Task: estimate the r2SCAN+rVV10 result for the reaction SnCl4(g) + H* → SnCl3* + HCl(g) (exchange with a surface group; the two bonds swap partners) at a surface Si atom on H-covered Si(111) (1.15 nm² cell) (remark: not checked against measurements; other bonds change too).
Answer: activation barrier (from the adsorbed state) 1.75 eV, transition-state energy (relative to the separated reactants) 1.42 eV, reverse barrier (from the adsorbed products) 1.89 eV and overall barrier (largest rise from any state to a later one, desorption included) 1.75 eV